HfSiO4 (space group I41/amd), F on O's site next to Ti on Hf's site, charge -1, Cs symmetry, local vibrational mode: the only one, mainly a stretch of Si-F, in a phonon gap / RPBE at r2SCAN's lattice (remark: its lab check passed, but had no case like this) / vibrational frequency in the harmonic approximation: 745 cm^-1
hydroxylated m-HfO2(-111) with 2.3 terminal and 2.3 bridging OH groups per nm², band of the antisymmetric C-H stretch of CH2 bonded to two C (one mode per cell) at the reacting site after the step O-H* + Ru(EtCp)(dmpd) → O-Ru(EtCp)* + Hdmpd (dmpd = 2,4-dimethylpentadienyl), lateral cell size 1.3 nm² / r2SCAN+rVV10 (remark: such values missed their lab check in r2SCAN+rVV10; the product may have lower forms) / vibrational frequency in the harmonic approximation: 3040 cm^-1 / anharmonic frequency (Morse estimate): 2909 cm^-1 / harmonic frequency of the deuterated isotopologue (D replacing H): 2249 cm^-1
bare Mo(110) surface, band of the C-H stretch of CH3 bonded to Mo and Si (the 2nd highest in wavenumber of 3 such; one mode per cell) at the reacting site after the step SiHMe3 → SiMe3* + H*, lateral cell size 1.1 nm² / r2SCAN+rVV10 (remark: such values missed their lab check in r2SCAN+rVV10; the product may have lower forms) / vibrational frequency in the harmonic approximation: 2632 cm^-1 / anharmonic frequency (Morse estimate): 2502 cm^-1 / harmonic frequency of the deuterated isotopologue (D replacing H): 1923 cm^-1
ZnO, phosphorus-for-oxygen substitution, charge 0, Cs symmetry, local vibrational mode: the 2nd highest of 3, in a phonon gap / PBEsol at r2SCAN's lattice (remark: its lab check passed, but had no case like this; may depend on the cell's size and k-points) / vibrational frequency in the harmonic approximation: 338 cm^-1
(101)-oriented alpha-cristobalite SiO2 with 4.9 Q3 Si-OH surface sites per nm², band of the bend of OH bonded to Al and Si (one mode per cell) at the reacting site after the step O-SiMe3* + AlCl3 → O-AlCl2* + SiMe3Cl (earlier: SiMe3(NMe2) binds at O-H and loses NMe2 as HNMe2), lateral cell size 1.6 nm² / PBEsol (remark: such values missed their lab check in r2SCAN+rVV10; the product may have lower forms) / vibrational frequency in the harmonic approximation: 1335 cm^-1
bare Al(111) surface, band of the torsion of CH3 bonded to N (one mode per cell) at the reacting site after the step SiMe3* → SiMe2* + Me* (earlier: SiMe3(NMe2) dissociates at its bond to NMe2), lateral cell size 1.1 nm² / r2SCAN+rVV10 (remark: such values missed their lab check in r2SCAN+rVV10; the product may have lower forms) / vibrational frequency in the harmonic approximation: 310 cm^-1
clean AlAs(110), band of the C-C stretch of CH3 bonded to C (the lower in wavenumber of 2 such; one mode per cell) at the reacting site after the step AsH2C(CH3)3(g) → AsHC(CH3)3* + H* (at two bonded surface atoms (bare Al and bare As)), 1.4 nm² cell / rev-vdW-DF2 (remark: the product may have lower forms) / vibrational frequency in the harmonic approximation: 800 cm^-1
β-Si3N4(0001) surface terminated with 6.0 OH and 6.0 NH per nm², band of the O-H stretch of hydrogen-bonded OH bonded to Si (the lower in wavenumber of 2 such; one mode per cell) at the reacting site after the step O-H* + Hf(NMe2)4 → O-Hf(NMe2)3* + HNMe2, lateral cell size 1.5 nm² / rev-vdW-DF2 (remark: such values missed their lab check in r2SCAN+rVV10; the product may have lower forms) / vibrational frequency in the harmonic approximation: 3274 cm^-1
Ge(001)-2×1 with all other surface sites capped by Cl, band of the symmetric Si-H stretch of SiH3 bonded to Ge (one mode per cell) at the reacting site after the step SiH4(g) → SiH3* + H* (at the two atoms of one dimer (bare Ge and bare Ge)), lateral cell size 2.6 nm² / PBEsol (remark: the product may have lower forms) / vibrational frequency in the harmonic approximation: 2154 cm^-1
AlN, complex of a boron-for-aluminum substitution and a scandium-for-aluminum substitution, charge 0, C1 symmetry, local vibrational mode: the highest of 2, mainly a stretch of N-B, in a phonon gap / HSE06 at r2SCAN's lattice (remark: its lab check passed, but had no case like this) / vibrational frequency in the harmonic approximation: 619 cm^-1
4H-SiC (space group P6_3mc, No. 186), complex of a beryllium-for-silicon substitution and an oxygen interstitial, 4H polytype, charge 0, Cs symmetry, local vibrational mode: the 2nd highest of 2 / RPBE at r2SCAN's lattice (remark: may lie within the host's longitudinal optical band) / ω_harm (96-site cell, 1 k-point): 997 cm^-1
bare Ir(111) surface, band of the rock of CH3 bonded to C (mixed with the wag of CH2 bonded to C and Ir; the 2nd highest in wavenumber of 3 such; 2 modes per cell) at the reacting site after the step ZnEt* → Zn* + Et* (earlier: ZnEt2 dissociates at its bond to Et), lateral cell size 1.0 nm² / PBEsol (remark: such values missed their lab check in r2SCAN+rVV10; the product may have lower forms) / intensity-weighted average harmonic wavenumber: 905 cm^-1
GaN(10-10) with NH2 and H coadsorbed one per site on all first-layer Ga and N atoms respectively, band of the symmetric C-H stretch of CH3 bonded to Si (3 modes per cell) at the reacting site after the step N-H* + SiMe3(NMe2) → N-SiMe3* + HNMe2, lateral cell size 1.0 nm² / PBEsol (remark: another conformer than in r2SCAN+rVV10; the product may have lower forms) / intensity-weighted average harmonic wavenumber: 2937 cm^-1
a-InGaZnO4 (6.9 OH/nm²), band of the bend of OH bonded to Ga (the lower in wavenumber of 2 such; one mode per cell) at the reacting site after the step O-H* + O-AlMe2* → (O)2AlMe* + CH4 (earlier: AlMe3 monomer binds at O-H and loses Me as CH4), lateral cell size 1.2 nm² / rev-vdW-DF2 (remark: such values missed their lab check in r2SCAN+rVV10; one small patch, and a learned potential made the glass; the product may have lower forms) / vibrational frequency in the harmonic approximation: 819 cm^-1
hydroxylated α-Al2O3(0001), with 15.3 bridging OH per nm², band of the bend of OH bonded to two Al (mixed with the Al-O stretch of OH bonded to two Al; the 3rd highest in wavenumber of 4 such; 2 modes per cell) at the reacting site after the step O-H* + Hf(MeCp)2Me(OMe) → O-Hf(MeCp)2(OMe)* + CH4, 1.4 nm² cell / rev-vdW-DF2 (remark: such values missed their lab check in r2SCAN+rVV10; the product may have lower forms; less sure, as it couples to atoms that were held) / intensity-weighted average harmonic wavenumber: 672 cm^-1
zinc-blende InP (space group F-43m), O on P's site next to O on P's site, charge +2, C2v symmetry, local vibrational mode: the 6th highest of 6, shared by the defect's O and O, in a phonon gap / r2SCAN (remark: its lab check passed, but had no case like this; the structure may be metastable in r2SCAN) / vibrational frequency in the harmonic approximation: 223 cm^-1 / harmonic wavenumber ν̃ of the doubly ¹⁸O-labelled defect (both ¹⁶O replaced): 214 cm^-1
bixbyite In2O3, beryllium-for-indium substitution, charge -1, C1 symmetry, local vibrational mode: the 3rd highest of 3 found about its light atoms, mostly of atoms other than the defect's Be, in a phonon gap / RPBE at r2SCAN's lattice (remark: its lab check passed, but had no case like this) / vibrational frequency in the harmonic approximation: 276 cm^-1
bare Ru(0001), band of the Al-C stretch of CH3 bonded to Al (mixed with the rock of CH3 bonded to Al; one mode per cell) at the reacting site after the step AlMe3 → AlMe2* + Me*, 1.0 nm² cell / r2SCAN+rVV10 (remark: such values missed their lab check in r2SCAN+rVV10; the product may have lower forms) / vibrational frequency in the harmonic approximation: 652 cm^-1
hexagonal-phase La2O3(0001), bare, band of the symmetric C-H stretch of CH3 bonded to Si (3 modes per cell) at the reacting site after the step SiMe3(NMe2) → SiMe3* + NMe2*, lateral cell size 1.2 nm² / r2SCAN+rVV10 (remark: such values missed their lab check in r2SCAN+rVV10; the product may have lower forms) / intensity-weighted average harmonic wavenumber: 2981 cm^-1 / anharmonic frequency (Morse estimate): 2852 cm^-1 / harmonic frequency of the deuterated isotopologue (D replacing H): 2144 cm^-1
2H-WSe2, complex of a nitrogen-for-selenium substitution and a niobium-for-tungsten substitution, 2H polytype, at the measured lattice, charge -1, Cs symmetry, local vibrational mode: the highest of 3 / RPBE / vibrational frequency in the harmonic approximation: 575 cm^-1
monoclinic ZrO2 (space group P2_1/c, No. 14), complex of a carbon-for-oxygen substitution and a silicon-for-zirconium substitution, charge -2, at a 4-fold site of O, C1 symmetry, local vibrational mode: the highest of 2, shared by the defect's Si and C / PBEsol at r2SCAN's lattice (remark: its lab check passed, but had no case like this; the structure may be metastable in r2SCAN) / vibrational frequency in the harmonic approximation: 845 cm^-1
cubic Y2O3, complex of a fluorine-for-oxygen substitution and a silicon-for-yttrium substitution, charge 0, C1 symmetry, local vibrational mode: the 3rd highest of 3 / HSE06 at r2SCAN's lattice (remark: its lab check passed, but had no case like this) / vibrational frequency in the harmonic approximation: 711 cm^-1
bare Rh(111), band of the bend of CH bonded to two C and Co (the 5th highest in wavenumber of 6 such; 2 modes per cell) at the reacting site after the step CoCp(CO)2 → Co(C5H5)(CO)* + CO*, 1.0 nm² cell / rev-vdW-DF2 (remark: such values missed their lab check in r2SCAN+rVV10; the product may have lower forms) / intensity-weighted average harmonic wavenumber: 899 cm^-1
Cu2O (space group Pn-3m), N on O's site next to a vacancy of O, charge -1, Cs but nearly C3v symmetry, local vibrational mode: the 3rd highest of 3 / PBEsol at r2SCAN's lattice (remark: its lab check passed, but had no case like this; the structure may be metastable in r2SCAN) / vibrational frequency in the harmonic approximation: 680 cm^-1